{"compound": "Sc₂Ni₁₅Cu₂", "space_group": "No. 166", "method": "r2SCAN", "net magnetic moment μ [Bohr magnetons per atom]": 0.36}
{"compound": "Ti₄₇ReIn₁₆", "space_group": "No. 8", "method": "PBEsol", "net magnetic moment μ [Bohr magnetons per atom]": 0.00}
{"compound": "RuW₇Si₁₆O₄₈", "space_group": "No. 5", "method": "HSE06", "net magnetic moment μ [Bohr magnetons per atom]": 0.00}
{"compound": "ZnSnN₂ (zinc tin nitride)", "space_group": "No. 156", "method": "HSE06+D3", "net magnetic moment μ [Bohr magnetons per atom]": 0.00}
{"compound": "Sr2CrNbO6", "space_group": "Fm-3m", "method": "r2SCAN", "net magnetic moment μ [Bohr magnetons per atom]": 0.00}
{"compound": "LiBa₂ScO₄", "space_group": "No. 123", "method": "r2SCAN+U", "net magnetic moment μ [Bohr magnetons per atom]": 0.00}
{"compound": "Tb₂Co₂Ni₁₅", "space_group": "No. 166", "method": "r2SCAN", "remark": "4f moments left out", "net magnetic moment μ [Bohr magnetons per atom]": 0.59}
{"compound": "Ba₆Y₂Ga₄O₁₅", "space_group": "No. 13", "method": "HSE06", "net magnetic moment μ [Bohr magnetons per atom]": 0.00}
{"compound": "La₃Ni₃Zn", "space_group": "No. 63", "method": "r2SCAN+rVV10", "net magnetic moment μ [Bohr magnetons per atom]": 0.00}
{"compound": "B₁₆As₈P₇N", "space_group": "No. 82", "method": "r2SCANh", "net magnetic moment μ [Bohr magnetons per atom]": 0.00}
{"compound": "Cd₁₅ReO₈Te₈", "space_group": "No. 5", "method": "r2SCAN", "remark": "the magnetic order is undecided", "net magnetic moment μ [Bohr magnetons per atom]": 0.06}
{"compound": "GaAl₂N₃", "space_group": "No. 36", "method": "r2SCAN", "net magnetic moment μ [Bohr magnetons per atom]": 0.00}
{"compound": "Hg(C₅H₃N₆)₂·2H₂O", "space_group": "No. 14", "method": "r2SCAN+rVV10", "net magnetic moment μ [Bohr magnetons per atom]": 0.00}
{"compound": "Li₄Tb₃Sn₄", "space_group": "No. 71", "method": "r2SCAN", "remark": "4f moments left out", "net magnetic moment μ [Bohr magnetons per atom]": 0.00}
{"compound": "Cu₂MgSnTe₄", "space_group": "No. 121", "method": "HSE06+D3", "net magnetic moment μ [Bohr magnetons per atom]": 0.00}
{"compound": "ThFe₂SiC", "space_group": "No. 63", "method": "PBEsol", "net magnetic moment μ [Bohr magnetons per atom]": 0.00}
{"compound": "CuAu-ordered copper indium telluride", "method": "HSE06", "net magnetic moment μ [Bohr magnetons per atom]": 0.00}
{"compound": "GdMg2Co", "space_group": "Cmcm", "method": "r2SCAN", "remark": "the magnetic order is undecided", "net magnetic moment μ [Bohr magnetons per atom]": 1.58}
{"compound": "Sr2AlGe3", "space_group": "Pnma", "method": "r2SCAN", "net magnetic moment μ [Bohr magnetons per atom]": 0.00}
{"compound": "vysotskite (palladium sulfide)", "method": "r2SCAN", "net magnetic moment μ [Bohr magnetons per atom]": 0.00}
{"compound": "MgCd3S4", "space_group": "Pmn21", "method": "HSE06+D3", "net magnetic moment μ [Bohr magnetons per atom]": 0.00}
{"compound": "Bi₂₄NbSb₇S₄₈", "space_group": "No. 1", "method": "r2SCAN+rVV10", "remark": "the magnetic order is undecided", "net magnetic moment μ [Bohr magnetons per atom]": 0.03}
{"compound": "Bi4Ta2O11", "space_group": "P-1", "method": "r2SCAN", "net magnetic moment μ [Bohr magnetons per atom]": 0.00}
{"compound": "MnFeCo2", "space_group": "P4/mmm", "method": "r2SCAN", "net magnetic moment μ [Bohr magnetons per atom]": 2.31}